compound; space group; case; functional; remark; result
amorphous In-Ga-O with In:Ga = 1:2; -; "O atom (neighbours Ga at 1.89 Å (which has 3 O), Ga at 1.93 Å (4 O), Ga at 2.09 Å (5 O), In at 2.35 Å (6 O); 3.69 Å from the defect) at an O vacancy holding one H (charge 0; as H on metal; the missing O was bonded to 2 Ga; nearest metals Ga at 1.6 Å, Ga at 1.9 Å, Ga at 2.6 Å, In at 3.2 Å and Ga at 3.5 Å)"; LAK on r2SCAN geometries; "a learned potential made the glass; it may ionize in a larger cell; this form is never the stable one in HSE06"; "s contribution to the local spin moment in the PAW sphere 0.006 electrons; spin-up minus spin-down p occupancy of the atom's PAW sphere 0.053 electrons"
bare W(110) surface; -; "MoCl5 adsorbed on a full inhibitor layer of butylphosphonic acid (bound by BuPO3H2 → PC4H10O3* + ½ H2; 5.4 per nm²), less one molecule per cell,, 10 Pa gas pressure, 1.48 nm² cell"; transition-state theory on r2SCAN+rVV10; "not checked against measurements; the adsorbed precursor is ionized, so this holds only at about one per cell; the reference layer relaxed to a lower form; with estimated vibrations"; log10 of the equilibrium fractional coverage by the intact molecule at 400 °C, ignoring reactions 0.0
neutral Ne atom interacting with a neutral Co atom in vacuum; -; different orbitals for different spins, lowest state found; scalar-relativistic r2SCAN; spin-contaminated, so the true ground state's may differ; net number of unpaired electrons at 1.4 Å 1
polar orthorhombic (Pca21) ZrO2 with In on 12.5% of the cation sites and Nb on 12.5% of the cation sites; -; stress-free, one quasi-random Zr24In4Nb4O64 cell, single domain, axis 1 the long one and 3 along the polarization as counted from fluorite; r2SCAN+rVV10; not checked against measurements; "piezoelectric coefficient d33 -2.9 pm/V; piezoelectric coefficient d31 -7.1 pm/V; piezoelectric coefficient d32 -2.7 pm/V; piezoelectric coefficient d15 -5.0 pm/V; piezoelectric coefficient d24 8.9 pm/V; thin-film piezoelectric coefficient d33,f along c, substrate-clamped -5.45 pm/V"
H interstitial in an amorphous In-Ga mixed oxide (In:Ga = 1:5 by moles of metal); -; 180-atom supercell, sample 5; DD-PBE0; "a learned potential made the glass; not checked against measurements"; "level depth EC − ε(+1/-1) with each charge at its own most stable site (charge -1 limited to the hydride form) 0.03 eV; trap depth below EC of the (+1/-1) level, with the energetically preferred site taken for each charge 0.05 eV"
α-quartz silicon(IV) oxide; -; complex formed by a C substitutional on Si and a F substitutional on O (CSi–FO), charge 0, spin 1/2, about C1 symmetry, nucleus: O with 1 C at 1.37 Å and 1 Si at 1.64 Å, 1.37 Å from the atom with the most spin; HSE; -; "¹⁷O Fermi contact term -8.31 MHz; ¹⁷O dipolar hyperfine coupling T (A∥ = a_iso + 2T) -17.3 MHz; eQV_zz/h at the ¹⁷O nucleus -9.23 MHz; η 0.46; site spin magnetisation (Voronoi-cell integration) 0.090 electrons; atomic s spin population ρs (PAW sphere) 0.001 electrons"
GaN(10-10), with one NH2 on each top Ga and one H on each top N; -; "surface Ga atom (bonded to 3 N, and to N of the adsorbate; 1.8 Å below the adsorbate-free surface's top heavy atom) beside the adsorbed product of the step NH2* + aniline → NHPh* + NH3, coverage 1.01 per nm²"; PBEsol ΔSCF on r2SCAN+rVV10 geometries; "its lab check passed, but had no case like this; its calibration, in a metal, may not carry over; the product may have lower forms"; Ga 2p3/2 core ionization energy (relative to the vacuum level of the surface with no adsorbate, calibrated using one experimental peak) 1120.93 eV
adlayer of TiCp on Al-terminated γ-TiAl(110); -; cell cross-section 1.83 nm^2; rev-vdW-DF2; the program warned about an electronic state; "WF at 2.2 per nm² 3.94 eV; q_Bader per adsorbate (average, 2.2 nm⁻²) 0.40 e; WF at 3.3 per nm² 3.81 eV; q_Bader per adsorbate (average, 3.3 nm⁻²) 0.32 e; WF at 3.8 per nm² 3.78 eV; q_Bader per adsorbate (average, 3.8 nm⁻²) 0.31 e"
polar orthorhombic (Pca21) Hf0.5Zr0.5O2 with Si on 6.25% of the cation sites; -; cell and ions relaxed to zero stress, single Hf15Zr15Si2O64 SQS cell, single-domain state, 1 along the long axis, 3 along P measured from the fluorite phase; r2SCAN+rVV10; not checked against measurements; "elastic constant C44 81 GPa; elastic constant C55 30 GPa; elastic constant C66 95 GPa"
Y(NH2)⁺(g) → Y(g) + NH2⁺(g); -; -; ωB97M-V//ωB97X-D3(BJ); "not checked against measurements; an atom's spin-orbit lowering may be too small"; dissociation energy (T = 0 K) 9.27 eV
initially clean cubic TaN(100) after adsorption of 15.6 F atoms per nm²; -; 0.77 nm^2 surface supercell; RPBE//r2SCAN+rVV10; "a rebuilt layer, which a real surface needn't reach; r2SCAN+rVV10's magnetism here may be an artefact; the slab may be too thin; the starting surface has a lower form"; "electronic work function 5.03 eV; change in surface work function compared with the surface before modification 2.09 eV"
substrate-free 1L 2H-WTe2 with one H adatom; -; -; HSE; "the same atoms are lower as another defect; not checked against measurements"; binding energy of the free neutral atom to the sheet (positive if bound) 0.42 eV
surface formed by adsorbing HF on bare InP(110) at an areal density of 8.2 nm⁻²; -; 1.47 nm^2 surface supercell; rev-vdW-DF2//r2SCAN+rVV10; "a rebuilt layer, which a real surface needn't reach; r2SCAN+rVV10 missed its lab check on level shifts"; vacuum potential energy step change from the unmodified surface, relative to the deep-slab potential 0.26 eV
CaNiN; P42/mmc; -; PBEsol + Boltzmann transport; the same calculation in r2SCAN missed its lab check; "ρph along the a axis at 673 K 7.69 μΩ-cm; ρc(673 K), phonon-limited 269 μΩ-cm; phonon-limited electrical resistivity at 673 K, averaged over directions 11.4 μΩ-cm"
gas-phase dissociative ionization e⁻ + Ir(MeCp)(C2H4) → Ir(MeCp) + C2H4⁺ + 2 e⁻; -; -; PBE0-D3(BJ)//ωB97X-D3(BJ); not checked against measurements; 0 K thermochemical threshold energy 13.33 eV
a-Si3N4 slab terminated by NH2 (4.3 nm⁻²) and NH (4.3 nm⁻²); -; "reaction Ru(tmm)(CO)3 → Ru(tmm)(CO)2* + CO (Ru(tmm)(CO)3 = tricarbonyl(trimethylenemethane)ruthenium) at a full inhibitor layer of benzotriazole (bound by benzotriazole + NH2* → C6H4N3* + NH3; 3.4 per nm²), less one molecule per cell,, simulation cell cross-section 1.16 nm²"; rev-vdW-DF2//r2SCAN+rVV10; "not checked against measurements; its edge-sharing tetrahedra may be unusually reactive; one patch of a glass that a learned potential made; the slab has a lower form"; "reaction energy to the adsorbed products, relative to the separated reactants 0.68 eV; reaction energy from the separated reactants to the separated products 0.81 eV"